{"formula": "kesterite copper zinc germanium sulfide", "sg": "I-4, #82", "case": "substitutional Ag impurity at the Ge site, 1 in 5", "xc": "r²SCAN+SOC", "computed largest energy gap near the Fermi level [eV]": 0.844, "computed E_gap (HOMO-LUMO) [eV]": 0.000, "observed": "undoped Cu2ZnGeS4 (kesterite, I-4): band gap = 1.85 eV (direct)"}
{"formula": "BaCaZnIn (110)", "sg": "F-43m, #216", "case": "5.5 Å film", "xc": "HSE", "electronic density of states near the Fermi level (within about 0.2 eV) [states/eV per atom]": 0.837}
{"formula": "La2Sb (101)", "sg": "P4/nmm, #129", "case": "8.2 Å film", "xc": "r²SCAN", "E_vac − EF [eV]": 2.34}
{"formula": "BaMgPt2Al", "sg": "I-4m2", "case": "(100) surface, 6.4 Å film", "xc": "r²SCAN", "surface energy per unit area [J/m²]": 1.00}
{"formula": "Rb3AuI2", "sg": "I4/mmm", "xc": "r²SCAN+D4", "volume [Å³ per atom]": 47.4}
{"formula": "Ir12Cu12Al23Ga", "sg": "Cmm2, #35", "xc": "HSE", "electronic density of states near the Fermi level (within about 0.4 eV) [states/eV per atom]": 0.064}
{"formula": "BaPb2Zr3O9", "sg": "C2, #5", "xc": "LAK", "remark": "doubtful: it includes the strain energy of another functional's geometry", "enthalpy of formation [eV per atom]": -3.10}
{"formula": "MgCo4Sn6", "sg": "I-42m, #121", "xc": "r²SCAN", "electronic density of states near the Fermi level (within about 0.4 eV) [states/eV per atom]": 0.411}
{"formula": "SrCaGe", "sg": "P-62m", "case": "(10-10) surface, 13.9 Å film", "xc": "HSE", "computed band gap [eV]": 0.00}
{"formula": "Pd2Cu3Ga8", "sg": "Cmmm", "case": "(010) surface, 6.1 Å film", "xc": "PET-OMat-S (machine-learned potential)", "surface energy per unit area [J/m²]": 0.91}
{"formula": "MgHg2Te3", "sg": "Cc", "case": "Sb substituting for Te (site 1 of 3), 1 in 18", "xc": "TM", "remark": "doubtful: it includes the strain energy of another functional's geometry", "substitution energy [eV]": 1.36}
{"formula": "As2SSe2", "sg": "R-3m, #166", "case": "2D form, 1 layer", "xc": "r²SCAN+D3(BJ)", "computed Eg (direct) [eV]": 1.214}